Simulation summary

At the DFT (r2SCAN) level, the N-vacancy pair (N_{O}–V_{Y}) in cubic yttrium(III) oxide (space group Ia3̄, No. 206) (remark: N_O–v_Y(-4) may not be converged) shows a relative energy of the most stable configuration found at 4.19 Å separation (q = -4, closest pair set to zero) of -0.83 eV, a relative energy of the most stable configuration found at 4.33 Å separation (q = -4, closest pair set to zero) of -0.73 eV and a relative energy of the most stable configuration found at 4.72 Å separation (q = -4, closest pair set to zero) of -0.75 eV.

At the r²SCAN with HSE06 band edges level, N on the O site in Tm₆UO₁₂ (space group R3̄, No. 148) (18f site at (0.03, 0.2, 0.89)) (remark: further charges may be stable; 4f levels left out) shows a transition level ε(+3/+2) measured from the VBM of 0.90 eV, a transition level ε(+3/+2) measured down from the CBM of 2.82 eV, a transition level ε(+2/0) measured from the VBM of 1.39 eV, a transition level ε(+2/0) measured down from the CBM of 2.33 eV, a transition level ε(0/−1) measured from the VBM of 1.62 eV and a transition level ε(0/−1) measured down from the CBM of 2.10 eV.

According to r²SCAN with HSE06 band edges, an O monovacancy in kyawthuite (bismuth antimonate) (8f position, fractional coordinates 0.1, 0.09, 0.96, synthesis conditions most favouring the defect) (remark: further charges may be stable) has a formation energy E_f of the defect with charge +2 for a Fermi level at the top of the valence band of -3.54 eV, a formation energy E_f of the defect with charge +1 for a Fermi level at the top of the valence band of -1.05 eV, a formation energy E_f of the defect with charge 0 for a Fermi level at the top of the valence band of 1.32 eV, a formation energy E_f of the defect with charge -1 for a Fermi level at the top of the valence band of 5.11 eV and a formation energy E_f of the defect with charge -2 for a Fermi level at the top of the valence band of 8.93 eV.

At the DFT (r2SCAN) level, Fe diffusing interstitially in zircon-type hafnium orthosilicate (triply positive, unpaired electrons: 5) (remark: this method missed its lab check) shows an E_mig for diffusion along [0 0 1] of 0.34 eV.

According to r²SCAN with HSE06 band edges, Ce on the Ca site in CaAlO(BO₃) (space group Ccc2, No. 37) (remark: further charges may be stable) has a free-to-bound emission linewidth at 300 K (electron capture in charge state +2) of 0.76 eV.

At the hybrid DFT (HSE06) level, the (001) surface of C7H7NO5U (space group P-1) (ending in 2 H over H, from the bulk band edges) shows an ionization energy of 6.6 eV.

At the r²SCAN with HSE06 band edges level, C on the O site in Al₁₁O₁₅N (space group P1, No. 1) (Wyckoff site 1a, x = 0.78, y = 0.74, z = 0.99) shows a number of singly occupied orbitals in the +4 charge state of 0.00, a number of singly occupied orbitals in the +2 charge state of 0.00, a number of singly occupied orbitals in the +1 charge state of 1, a number of singly occupied orbitals in the 0 charge state of 0.00, a number of singly occupied orbitals in the -1 charge state of 1 and a number of singly occupied orbitals in the -2 charge state of 0.00.

According to hybrid DFT (HSE06), an O monovacancy in Sr₈PtSi₂O₁₄ (space group C2, No. 5) (crystallographic site 4c, frac. coords. [0.04, 0.5, 0.76]) (remark: further charges may be stable) has a transition level ε(+1/0) measured from the VBM of 0.90 eV and a transition level ε(+1/0) measured down from the CBM of 3.13 eV.

At the DFT (r2SCAN) level, CoPd₂Pt₂(001) surface (space group I4/mmm, No. 139) (top layer Pd, then Pt) shows a workfunction of 5.1 eV.

At the hybrid DFT (HSE06) level, Ba₂InO₃F(001) surface (space group P4/nmm, No. 129) (top layer F, then Ba, from the bulk band edges) shows an EA of 0.5 eV.

According to r²SCAN with HSE06 band edges, As on the P site in Ba₃Si₄P₆ (space group P2₁/m, No. 11) (2e (0.1, 0.25, 0.41), under optimal growth conditions for forming this defect) has a midgap formation energy of 0.00 eV.

According to hybrid DFT (HSE06), Mg₂SnGeP₄(101) surface (space group I4̄, No. 82) (top layer half a layer of P, then Mg, from the bulk band edges) has an ionization energy of 5.9 eV.

At the hybrid DFT (HSE06) level, the vacancy-H pair (V_{O}–Hᵢ) in sinoite (disilicon dinitride oxide) shows a binding energy Eb (positive = bound) for (V_{O}-Hᵢ)⁻¹ formed from V_{O}⁰ + Hᵢ⁻¹ of 0.96 eV and a binding energy Eb (positive = bound) for (V_{O}-Hᵢ)⁻² formed from V_{O}⁻¹ + Hᵢ⁻¹ of 0.24 eV.

According to r²SCAN with HSE06 band edges, Nd on the Sr site in scheelite strontium tungstate (remark: further charges may be stable) has a zero-phonon line (ZPL) for hole capture at q = 0 of 4.65 eV, a relaxation energy for hole capture in charge state 0 of 1.03 eV, an average phonon energy for hole capture in charge state 0 of 79 meV, a lower-bound Huang-Rhys factor for capture of a hole by the defect with charge 0 of 13.1, a classical energy barrier for hole capture by multiphonon emission at charge 0 of 3.16 eV and a PL band maximum ħω_max for radiative capture of a VBM hole in charge state 0 of 3.62 eV.

At the hybrid DFT (HSE06) level, a disordered solid solution of Zr₀.₂₅₆Ti₀.₇₄₄S₂ (space group P3̄m1, No. 164) shows a calculated smallest direct gap of 1.45 eV and a calculated band gap bowing parameter of -0.25 eV.

According to DFT (r2SCAN), the (110) surface of Ga3Al (space group Cmmm) (ending in 2 Ga over GaAl) has a workfunction of 4.2 eV.

At the DFT (r2SCAN) level, G-phase Zr₆Co₇Al₁₆(111) surface (top layer 3 Zr, then 3 Al and, on the other side, top layer 3 Al, then Co₄Al₂) shows a mean E_surf of 2.00 J/m^2 and a mean tensile surface stress averaged over in-plane directions of 2.0 N/m.

At the hybrid DFT (HSE06) level, V migration by the interstitial mechanism in Si (diamond-cubic, charge 0, unpaired electrons: 1) (remark: If the spin changes on the way, to 5 unpaired electrons, the barrier in r2SCAN could be as low as 1.18 eV; In HSE06 the form with 5 unpaired electrons is 0.09 eV lower, and its own barrier is 1.00 eV; If the spin changes on the way, to 3 unpaired electrons, the barrier in r2SCAN could be as low as 1.38 eV; If the spin changes on the way, to 3 unpaired electrons, the barrier in HSE06 could be as low as 1.12 eV) shows an energy barrier for migration in three dimensions of 1.50 eV.

At the r²SCAN+rVV10 with HSE06 band edges level, Er on the Cd site in MgCdGe₂As₄ (space group I4̄, No. 82) (at the allowed chemical potentials that minimize its formation energy) shows a formation energy E_f of the defect with charge +1 for a Fermi level at the top of the valence band of 1.37 eV, a formation energy E_f of the defect with charge 0 for a Fermi level at the top of the valence band of 2.48 eV and a formation energy E_f of the defect with charge -1 for a Fermi level at the top of the valence band of 3.93 eV.

According to r²SCAN+rVV10 with HSE06 band edges, S vacancy in Ba2P2S6 (space group P21/c) (site 4e at 0.31 0.53 0.25) (remark: further charges may be stable) has a transition level ε(+2/+1) measured from the VBM of 0.35 eV, a transition level ε(+2/+1) measured down from the CBM of 3.95 eV, a transition level ε(+1/0) measured from the VBM of 0.86 eV and a transition level ε(+1/0) measured down from the CBM of 3.44 eV.

At the r²SCAN+rVV10 with HSE06 band edges level, As on Mo's site in 2H-MoS2 (space group P63/mmc) (in the growth that favours it most) shows a midgap formation energy of 2.81 eV.

At the r²SCAN+rVV10 with HSE06 band edges level, Nd on Cd's site in Mg2CdZn2Te5 (space group I-4m2) (remark: 4f levels left out) shows a transition level ε(+1/0) measured from the VBM of 2.03 eV, a transition level ε(+1/0) measured down from the CBM of 0.29 eV, a transition level ε(0/−1) measured from the VBM of 2.21 eV and a transition level ε(0/−1) measured down from the CBM of 0.12 eV.

According to r²SCAN with HSE06 band edges, Mg on Ga's site in GaAl3N4 (space group P-43m) (in the growth that favours it most) (remark: further charges may be stable) has a formation energy E_f of the defect with charge 0 for a Fermi level at the top of the valence band of 2.16 eV and a formation energy E_f of the defect with charge -1 for a Fermi level at the top of the valence band of 3.29 eV.

According to DD-RSH-CAM, F on the Se site in Cu₂MgSiSe₃S (space group Cm, No. 8) (4b site (0.12, 0.23, 0.74)) has a transition level ε(+1/−1) measured from the VBM of 1.98 eV and a transition level ε(+1/−1) measured down from the CBM of 0.88 eV.